r²SCAN+rVV10 with HSE06 band edges predicts that cubic Ca(111) deposited on hexagonal BaAgSb(10-10) (remark: this method failed a lab check: a barrier's change between two metals on one substrate) has an n-type Schottky barrier of 0.336 eV and a p-type Schottky barrier of 0.0193 eV.
r²SCAN+rVV10 predicts that the hexagonal HfB2(10-11)/rock-salt ThGe(100) interface, lattice match 2 has a work of separation (WoS) of 2.80 J/m^2, a smallest cross-interface atomic separation of 2.36 Å and a contact potential difference (CPD) of 0.408 eV.